| Formula | Space group | Case | Functional | Remark | Result |
|---|---|---|---|---|---|
| ScIr2Ga | Fm-3m | - | PET-OMat-S (machine-learned potential) | - | formation energy per atom -0.78 eV per atom |
| hafnium tungsten nitride Hf$_2$WN$_3$ | No. 71 | - | DFT-HSE06 | - | formation energy per atom -1.12 eV per atom |
| TiSi$_2$S$_6$ | No. 162 | - | HISS | - | K$_0$ 123 GPa |
| Zn-La compound ZnLa$_2$ | No. 63 | with the lattice vectors of MgLa$_2$ | DFT-HSE06 | - | calculated bandgap energy 0.00 eV |
| HBiS$_2$ | No. 12 | - | DFT (LDA) | doubtful: it includes the strain energy of another functional's geometry | formation energy per atom -0.33 eV per atom |
| HfTeSe | C2/m | +1.5% biaxial strain in the (100) plane | rVV10 | - | V/N 29.4 Å³ per atom |
| Bi$_2$TeS$_3$ | No. 1 | - | TASK | - | electron effective mass 0.36 m_e |
| Y2TeS | R-3m | - | SevenNet-l3i5 (machine-learned potential) | - | K$_0$ 70 GPa |